DFT results

When the La–vacancy complex (LaZr–VO) in m-ZrO2 (charge +2, spin 1/2, on the O site with 3 Zr at a mean 2.09 Å, about C1 symmetry, nucleus: Zr with 7 O at 2.04 to 2.25 Å, 2.21 Å from the atom with the most spin) is calculated with HSE, the quadrupole interaction constant eQV_zz/h for zirconium-91 is 27.0 MHz, the asymmetry parameter of the electric-field-gradient (EFG) tensor is 0.45, the spin-up minus spin-down electron count in the atom's Voronoi cell is -0.012 electrons, the s-orbital spin population in the atom's PAW sphere is -0.002 electrons, the atomic p spin population ρ_p (PAW sphere) is -0.001 electrons and the integrated d spin density inside the atomic PAW sphere is -0.009 electrons.
We ran r²SCAN on HSE06 geometries on the F–H complex (F_{O}–H_{i}) in zircon (ZrSiO4) (charge +1, spin 1/2, about C1 symmetry, nucleus: Zr with 7 O at 2.12 to 2.49 Å and 1 F at 2.35 Å, with the most spin) (remark: not checked against measurements; this charge is never the stable one) and found that its quadrupole interaction constant eQV_zz/h for zirconium-91 is 51.3 MHz.
We ran PBEsol on HSE06 geometries on the N–Sc complex (NO–ScHf) in HfZrO4 (Pc) (polar orthorhombic phase, Hf and Zr in alternate (001) planes, charge +1, spin 1/2, on the O site with 2 Hf and 1 Zr at a mean 2.11 Å, about C1 symmetry, nucleus: Zr with 7 O at 2.04 to 2.44 Å, 3.25 Å from the atom with the most spin) and found that its quadrupole interaction constant eQV_zz/h for zirconium-91 is -57.3 MHz and its spin-up minus spin-down electron count in the atom's Voronoi cell is 0.011 electrons.